DFT results

| compound | symmetry | case | method | remark | result |
|---|---|---|---|---|---|
| V–W pair (neutral atoms, isolated) | - | lowest state identified, atoms colliding head-on, vs. initial relative kinetic energy | scalar-relativistic r2SCAN | not checked against measurements | minimum approach distance at an energy of 300 eV 0.835 Å; minimum approach distance at an energy of 1000 eV 0.625 Å; minimum approach distance at an energy of 3000 eV 0.4497 Å |
| methylated amorphous SiO2 (a model of SiOCH), with 2.8 Si-CH3 and 1.4 OH per nm² | - | reaction O-[C5H10F3Si]* + Ru(EtCp)2 → O-Ru(EtCp)* + [C5H10F3Si]EtCp (Ru(EtCp)2 = bis(ethylcyclopentadienyl)ruthenium) at a full inhibitor layer of (dimethylamino)dimethyl(3,3,3-trifluoropropyl)silane (bound by SiMe2(C2H4CF3)(NMe2) + H* → SiC5H10F3* + C2H7N; 0.7 per nm²), 1.45 nm² cell, gas at 10 Pa | transition-state theory on rev-vdW-DF2//r2SCAN+rVV10 | not checked against measurements; a higher saddle may lie on the way; from a constrained structure, not a true saddle; one patch of a glass that a learned potential made; the slab may have a lower form; with estimated vibrations | log10 of the rate constant from the adsorbed state in s⁻¹ at 250 °C -18.7 |
| a free-standing (110) film of 6 cation layers cut from tetragonal (P42/nmc) Hf0.5Zr0.5O2 | - | indexed on a 3.6 × 3.6 × 5.2 Å cell, Hf and Zr in alternate planes, with 1 × (O replaced by 2 F) on each face per 26 Å² cell | PBEsol on r2SCAN+rVV10 geometries | not checked against measurements; it may have no barrier to the lower form; only metastable | surface formation energy (mean of both faces, relative to the crystal and free HF and H2O at 0 K) 0.33 J m⁻²; energy above the monoclinic bulk (space group P21/c), with HF and H₂O referenced to the free molecules at 0 K 195.6 meV per cation; E_sub per substitution of 2 F for one O on the pristine slab, using HF and producing H₂O (negative when energetically favoured) -2.515 eV; absolute vacuum-level difference between the two surfaces 0.05 eV |
| β-Si₃N₄(0001) with surface densities of 6.0 nm⁻² for NH₂ and 6.0 nm⁻² for NH | - | band of the N-H stretch of weakly hydrogen-bonded NH bonded to two Si (one mode per cell) at the reacting site before the step N-MoF5* + N2H4 → N-MoF4(NHNH2)* + HF (earlier: MoF6 binds at N-H and loses F as HF; one surface proton had also moved), slab model with a cell area of 1.5 nm² | rev-vdW-DF2 | - | average length of the stretching bonds 1.034 Å |
| gaseous TaCl4(OMe)⁻ | - | doublet, anion of: tetrachloro(methoxo)tantalum | ωB97X-D3(BJ) | - | maximum Hirshfeld spin population on a single Cl atom 0.06; sum of Hirshfeld atomic spin populations over the methoxo ligand 0.00 |
| diamond cubic Si | Fd-3m | interstitial C next to interstitial N, charge 0, spin 1/2, about Cs symmetry, nucleus: Si with 4 Si at 2.32 to 2.36 Å, 3.36 Å from the atom with the most spin, mean of 2 alike | PBEsol on HSE06 geometries | - | Voronoi atomic spin population ρ 0.032 electrons |
| an isolated pair of neutral Ga and As atoms | - | lowest electronic state found, spin-unrestricted | scalar-relativistic Hartree-Fock | unlike r2SCAN's | difference between the numbers of majority- and minority-spin electrons at 1.8 Å 2 |
| bare MgO(100) | - | etch step *OH + *OH → *O + H2O(g) (H2O forming from OH and a neighbouring OH; once the site has reacted with 2 HCl), 1.41 nm² cell | rev-vdW-DF2//r2SCAN+rVV10 | not checked against measurements; a higher saddle may lie on the way; the initial surface may have a lower form; the saddle covers only a later part of the step; the saddle covers only part of the step | reverse barrier height measured from the adsorbed product state 0.40 eV |